Calculated properties

the gas-phase dissociative ionization e⁻ + SnFCl3 → SnCl3⁺ + F + 2 e⁻
functional: B2GP-PLYP-D3(BJ)//ωB97X-D3(BJ)
remark: not checked against measurements
thermochemical threshold at 0 K: 13.22 eV

the gas-phase ion-pair formation e⁻ + SnCl4(OH2) → SnCl4⁻ + H2O⁺ + e⁻
functional: PBE0-D3(BJ)//ωB97X-D3(BJ)
remark: not checked against measurements
thermochemical threshold at 0 K: 10.16 eV

gas-phase dissociative ionization e⁻ + AlMe(AsH3) → AlMe⁺ + AsH3 + 2 e⁻
functional: B2GP-PLYP-D3(BJ)//ωB97X-D3(BJ)
remark: not checked against measurements
thermochemical threshold at 0 K: 7.79 eV

gas-phase dissociative ionization e⁻ + GaMe2(O2CH) → GaMe2 + O2CH⁺ (rearranged) + 2 e⁻
functional: B2GP-PLYP-D3(BJ)//ωB97X-D3(BJ)
remark: not checked against measurements
thermochemical threshold at 0 K: 12.61 eV